{"compound": "IrSi2", "space_group": "I4/mcm", "method": "PET-OMat-S (machine-learned potential)", "cell volume per atom [Å³/atom]": 14.5}
{"compound": "GePtO4", "space_group": "P2/m", "method": "HSE06", "calculated smallest valence-to-conduction band gap at the same k-point [eV]": 1.694}
{"compound": "RbLiCdTe2", "space_group": "I-4m2", "method": "PET-MAD-S 1.6+D3(BJ) (machine-learned potential)", "cell volume per atom [Å³/atom]": 31.3}
{"compound": "PtTiSi", "space_group": "F-43m", "system": "P = 8 GPa", "method": "r2SCAN", "lowest optical-branch frequency at the BZ center (negative for an imaginary mode) [cm⁻¹]": 277.3, "directionally averaged lattice thermal conductivity κ_L at 300 K [W/m·K]": 39.53, "average lattice thermal conductivity of the isotopically pure crystal at 300 K [W/m·K]": 41.54}
{"compound": "InCaGe", "space_group": "P6_3/mmc", "method": "LDA", "cell volume per atom [Å³/atom]": 22.2}
{"compound": "TlKTeSe4", "space_group": "Cm", "system": "(001) in-plane biaxial strain of +2.4%, no out-of-plane cell relaxation", "method": "r2SCAN", "strain energy per atom [meV/atom]": 5.279, "mean in-plane stress (negative in compression) [GPa]": 1.062}
{"compound": "Ca2BaO3", "space_group": "Immm", "method": "MACE-MPA-0 (machine-learned potential)", "cell volume per atom [Å³/atom]": 16.8}
{"compound": "MgZnS2", "space_group": "Cm", "method": "MACE-MPA-0 (machine-learned potential)", "cell volume per atom [Å³/atom]": 21.7}